Simulation summary

[DFT-r2SCAN] Ba3ZrRu2O9 in P63/mmc: density of states within about 0.4 eV of the Fermi level = 0.460 states/eV per atom
[DFT-r2SCAN] CdZnSSe in Pm, (010) surface, 6.0 Å film: mean distance to the nearest neighbour = 2.373 Å, distance between the film's outermost nuclei = 4.317 Å, shortest distance between two atoms = 2.246 Å
[DFT-r2SCAN] MgLa2Ni3Sb4 in P-4m2, No. 115, neutral Mg on the Sb site (site 3 of 3), 30-atom cell, from the pure elements: formation energy = 2.3 eV
[r²SCAN+D3(BJ)-ATM] InGa2TeSe2 in P1, No. 1, Br substitutional on Se (site 4 of 4), 1 in 12: substitution energy = 1.0 eV